Computed values

gas-phase dissociative ionization e⁻ + ZnEtBr → ZnEt + Br⁺ + 2 e⁻ by PBE0-D3(BJ)//ωB97X-D3(BJ) (remark: not checked against measurements) → thermodynamic threshold (T = 0 K) 15.79 eV
clean amorphous InGaZnO4 surface, In atom (bonded to 3 C, and to O of the surface) of intact adsorbed InEt3, coverage = 0.86/nm2 by PBEsol ΔSCF on r2SCAN+rVV10 geometries (remark: its lab check passed, but had no case like this; one small patch, and a learned potential made the glass; at best metastable, as a reacted form is lower) → In 3d5/2 BE shift from the substrate signal -0.72 eV
O/TiN(111) (1 ML in bulk-continuation N sites, 1/3 of the O present as OH), surface O atom (bonded to 3 Ti, and to Al of the adsorbate; 0.1 Å above the adsorbate-free surface's top heavy atom) beside intact adsorbed AlCl3, coverage = 1.08/nm2 by PBEsol ΔSCF on r2SCAN+rVV10 geometries (remark: its lab check passed, but had no case like this; an idealized termination) → O 1s binding energy (referenced to the Fermi level, calibrated to one measured line) 531.35 eV
polar orthorhombic (Pca21) HfO2 with Zr on 75% of the cation sites, with the dopants filling adjacent cation planes in turn, normal to the polar phase's a axis, stress-free, Zr24Hf8O64 cell by r2SCAN (remark: not checked against measurements) → mean optical dielectric constant 4.96
the aqueous reaction H2O + Ge(OH)(SiH3)3 → Ge(OH)2(SiH3)2 + SiH4, undissociated molecules at 1 mol/L in pure water, no explicit solvent by DLPNO-CCSD(T)/CBS//B3LYP-D4 plus ωB97M-V/SMD solvation (remark: checked against only a few measurements) → ΔG_rxn at 25 °C -18.8 kJ/mol
otherwise hydrogen-covered (000-1) face of 4H-SiC with bilayer steps, reaction SiH2(g) → SiH2* (addition to dangling bonds; the Si atom bridges the two sites) at an atom of a step's edge and a top atom bonded to it (bare Si and bare C), 2.62 nm² simulation cell by HSE06-D3(BJ)//r2SCAN+rVV10 (remark: not checked against measurements; a structure isn't fully relaxed) → product energy referenced to the separated reactants -3.59 eV
Ti3AlC(001)/monoclinic HfO2(001)/Ti3AlC(001), O atom (bonded to 3 Hf at 2.06 to 2.22 Å; 3.0 Å from the defect's centre; 3.2 Å into the monoclinic HfO2(001) from the electrode's outer plane) at interstitial O (2.1 Å into the monoclinic HfO2(001) from the electrode's outer plane) in a stack by r2SCAN (remark: one small model of the interface; includes a wider rearrangement of the stack; the stack's own moments are left out) → oxygen net charge from Bader partitioning of the ground-state density -1.37 e, number of electrons gained by the core-ionized atom in bands within ~1 eV of E_F 0.00
gaseous As(OH)3, name: trihydroxyarsine by ωB97M-V//ωB97X-D3(BJ) → energy of the optimised cation relative to the vertically ionised molecule -0.89 eV
monoclinic HfO2 (space group No. 14), N_O–Al_Hf center, charge -1, spin 1/2, on the O site with 3 Hf at a mean 2.08 Å, about C1 symmetry, nucleus: O with 4 Hf at 2.12 to 2.27 Å, 3.03 Å from the atom with the most spin by DD-PBE0 on HSE06 geometries (remark: this charge is never the stable one) → isotropic hyperfine parameter a for ¹⁷O -4.99 MHz, b(¹⁷O) in A∥ = a + 2b -2.15 MHz, e²qQ/h for ¹⁷O -0.63 MHz, atomic spin population (Voronoi partitioning) 0.013 electrons
Si(100)(2×1)-Br, one Br atop each dimer atom, etch step Br2(g) → Br (near the surface, with no covalent bond to it) + Br (on its neighbour Si), with none of the surface's bonds parted, where Br isn't free, but shares its unpaired electron with Br, 2.9 Å away (the first reaction of Br2 near the Si-Si back bond of (*Si)2(*SiBr)SiBr), in-plane supercell area: 1.18 nm2 by rev-vdW-DF2//r2SCAN+rVV10 (remark: not checked against measurements) → pre-reaction adsorption energy, negative for a bound state -0.23 eV
a 3-atom Ag cluster on Co(0001), unreacted with the surface by RPBE (remark: the same calculation in r2SCAN+rVV10 missed its lab check) → energy of the heaped or upright form less the flat-lying form 0.68 eV
N_O in amorphous In-Ga-Zn-O (In:Ga:Zn = 10:1:1), four-coordinate oxygen site, bonds of 2.08, 2.11 and 2.52 Å to In and 2.09 Å to Zn before the defect is introduced by r2SCAN (remark: a learned potential made the glass; not checked against measurements, and a related check on crystals missed; a single hole may be bound too weakly; one site in one model; may include the glass's own relaxation) → effective correlation energy U -0.31 eV